DFT results

non-crystalline SiO2 with 4.1 surface OH groups per square nanometer, reaction O-H* + Ru(EtCp)2 → O-Ru(EtCp)* + EtCpH (Ru(EtCp)2 = bis(ethylcyclopentadienyl)ruthenium) at a full inhibitor layer of pivalic acid (bound by tBuCOOH + OH* → C5H9O2* + H2O; 2.8 per nm²), less one molecule per cell,, 1.45 nm² periodic slab, gas held at 10 Pa
functional: transition-state theory on r2SCAN+rVV10
remark: not checked against measurements; an unconfirmed saddle; one patch of a glass that a learned potential made; the slab has a lower form; with estimated vibrations
Arrhenius activation energy at 250 °C, relative to the adsorbed state: 2.04 eV
log10 of the prefactor of the reaction from the adsorbed state in s⁻¹ at 250 °C: 11.1
log10 of the first-order rate constant for reaction of the adsorbed species, in s⁻¹, at 250 °C: -8.6
log10 of the backward rate constant (s⁻¹) at 250 °C: 7.3
log10 of the reaction probability per impingement at T = 250 °C: -20.2